First-principles data

When an O vacancy with 2 N in place of 2 O beside it near the interface of Al2O3 on As-terminated In0.5Ga0.5As(001) (1.0 Å into the amorphous Al2O3 from interface 1, the upper As-terminated (001) face of In0.5Ga0.5As against Al2O3) is calculated with HISS (remark: one site in one model; includes a wider rearrangement of the stack; its depth differs with its charge; not checked against measurements), the passivation reaction energy (exothermic negative), exchanging atoms with N2 and O2 gas molecules, Fermi level at mid-gap of In0.5Ga0.5As is 6.82 eV.